First-principles data

Q: What does r2SCAN+rVV10, for the best-conducting or the mean polarisation give for Bi4SnCd3Rb2 in P-4m2 (remark: above a zero of ε1 at 0.31 eV that is too damped to count)?
A: The energy of the lowest-lying plasmon mode for the most conducting or the mean polarization is 10.11 eV.

Q: What does r2SCAN, for the best-conducting or the mean polarisation give for TiNbC in R3m?
A: The energy of the lowest-lying plasmon mode for the most conducting or the mean polarization is 12.96 eV.

Task: estimate the r2SCAN, for the best-conducting or the mean polarisation result for ZnBa in Pm-3m.
Answer: energy of the lowest-lying plasmon mode for the most conducting or the mean polarization 3.50 eV

Task: estimate the r2SCAN, for the best-conducting or the mean polarisation result for TaB in Cmcm.
Answer: energy of the lowest-lying plasmon mode for the most conducting or the mean polarization 23.39 eV

Task: estimate the r2SCAN, for the best-conducting or the mean polarisation result for Zn15Cu8Li6 in R-3m.
Answer: energy of the lowest-lying plasmon mode for the most conducting or the mean polarization 13.04 eV

Task: estimate the r2SCAN, for the best-conducting or the mean polarisation result for In2MgLi in P4/mmm (wavelength: 225, thickness: 10).
Answer: energy of the lowest-lying plasmon mode for the most conducting or the mean polarization 11.50 eV

Q: What does r2SCAN, for the best-conducting or the mean polarisation give for Al2MgGe3 in P2/m?
A: The energy of the lowest-lying plasmon mode for the most conducting or the mean polarization is 16.56 eV.

Task: estimate the r2SCAN, for the best-conducting or the mean polarisation result for PtMgBa in Pnma (wavelength: 633, thickness: 10).
Answer: energy of the lowest-lying plasmon mode for the most conducting or the mean polarization 9.65 eV

Q: What does r2SCAN, for the best-conducting or the mean polarisation give for BaMg2Pb2 in I4/mmm?
A: The energy of the lowest-lying plasmon mode for the most conducting or the mean polarization is 10.60 eV.

Q: What does r2SCAN+rVV10, for the best-conducting or the mean polarisation give for PtBaSb in P6_3/mmc (remark: above a zero of ε1 at 0.96 eV that is too damped to count)?
A: The energy of the lowest-lying plasmon mode for the most conducting or the mean polarization is 2.92 eV.

Task: estimate the PBEsol, for the best-conducting or the mean polarisation result for L21 InPd2Y (wavelength: 633, thickness: 10).
Answer: energy of the lowest-lying plasmon mode for the most conducting or the mean polarization 11.70 eV

Task: estimate the r2SCAN+rVV10, for the best-conducting or the mean polarisation result for In2MgTe3 in Immm.
Answer: energy of the lowest-lying plasmon mode for the most conducting or the mean polarization 1.55 eV

Q: What does r2SCAN, for the best-conducting or the mean polarisation give for Bi2Sr in Cmcm?
A: The energy of the lowest-lying plasmon mode for the most conducting or the mean polarization is 12.48 eV.

Task: estimate the r2SCAN, for the best-conducting or the mean polarisation result for Li2PtCd in F-43m (remark: above a zero of ε1 at 0.89 eV that is too damped to count).
Answer: energy of the lowest-lying plasmon mode for the most conducting or the mean polarization 6.91 eV

Task: estimate the r2SCAN, for the best-conducting or the mean polarisation result for ZnMgGe in P4/nmm (remark: above a zero of ε1 at 1.14 eV that is too damped to count).
Answer: energy of the lowest-lying plasmon mode for the most conducting or the mean polarization 14.40 eV

Q: What does r2SCAN, for the best-conducting or the mean polarisation give for Sn2Li5Na in P4/mmm?
A: The energy of the lowest-lying plasmon mode for the most conducting or the mean polarization is 2.02 eV.

Task: estimate the r2SCAN, for the best-conducting or the mean polarisation result for MgIrSb in F-43m.
Answer: energy of the lowest-lying plasmon mode for the most conducting or the mean polarization 3.36 eV

Task: estimate the r2SCAN, for the best-conducting or the mean polarisation result for Hg2CaBa2 in I4/mmm.
Answer: energy of the lowest-lying plasmon mode for the most conducting or the mean polarization 6.84 eV

Q: What does r2SCAN, for the best-conducting or the mean polarisation give for PdY5Te4 in Cmcm (remark: above a zero of ε1 at 2.06 eV that is too damped to count)?
A: The energy of the lowest-lying plasmon mode for the most conducting or the mean polarization is 15.18 eV.

Task: estimate the PBEsol, for the best-conducting or the mean polarisation result for PtLuSi in P-6m2 (wavelength: 633, thickness: 10).
Answer: energy of the lowest-lying plasmon mode for the most conducting or the mean polarization 3.07 eV

Q: What does r2SCAN, for the best-conducting or the mean polarisation give for Nb3Au2 in I4/mmm?
A: The energy of the lowest-lying plasmon mode for the most conducting or the mean polarization is 11.97 eV.

Task: estimate the PBEsol, for the best-conducting or the mean polarisation result for Pd4HfMg3 in Im-3m (wavelength: 633, thickness: 10).
Answer: energy of the lowest-lying plasmon mode for the most conducting or the mean polarization 13.27 eV

Q: What does r2SCAN, for the best-conducting or the mean polarisation give for NaPtGa in Pnma?
A: The energy of the lowest-lying plasmon mode for the most conducting or the mean polarization is 7.72 eV.

Task: estimate the r2SCAN, for the best-conducting or the mean polarisation result for ThGe in Fm-3m (remark: above a zero of ε1 at 0.21 eV that is too damped to count).
Answer: energy of the lowest-lying plasmon mode for the most conducting or the mean polarization 11.40 eV

Task: estimate the r2SCAN+rVV10, for the best-conducting or the mean polarisation result for Cu2TeI in P4mm.
Answer: energy of the lowest-lying plasmon mode for the most conducting or the mean polarization 2.04 eV

Q: What does r2SCAN, for the best-conducting or the mean polarisation give for SrGe3 in Pm-3m?
A: The energy of the lowest-lying plasmon mode for the most conducting or the mean polarization is 15.06 eV.

Task: estimate the r2SCAN+rVV10, for the best-conducting or the mean polarisation result for Cd6As in P4/mmm.
Answer: energy of the lowest-lying plasmon mode for the most conducting or the mean polarization 8.80 eV

Task: estimate the r2SCAN, for the best-conducting or the mean polarisation result for Hf2NiBeSi2 in P-6m2.
Answer: energy of the lowest-lying plasmon mode for the most conducting or the mean polarization 18.68 eV

Task: estimate the r2SCAN, for the best-conducting or the mean polarisation result for GaIrLi in P6_3/mmc (remark: above a zero of ε1 at 3.84 eV that is too damped to count).
Answer: energy of the lowest-lying plasmon mode for the most conducting or the mean polarization 15.51 eV

Q: What does r2SCAN, for the best-conducting or the mean polarisation give for Pb2SbTe in R-3m?
A: The energy of the lowest-lying plasmon mode for the most conducting or the mean polarization is 5.48 eV.

Task: estimate the PBEsol, for the best-conducting or the mean polarisation result for AlCuMg in F-43m (wavelength: 250, thickness: 10).
Answer: energy of the lowest-lying plasmon mode for the most conducting or the mean polarization 2.27 eV

Task: estimate the r2SCAN, for the best-conducting or the mean polarisation result for SrMgIn3 in I-4m2 (remark: above a zero of ε1 at 1.04 eV that is too damped to count).
Answer: energy of the lowest-lying plasmon mode for the most conducting or the mean polarization 11.06 eV